WMo3Cu4O14 in P1
functional: DFT (r2SCAN)
average distance d_avg from W to the 4 nearest atoms: 1.851 Å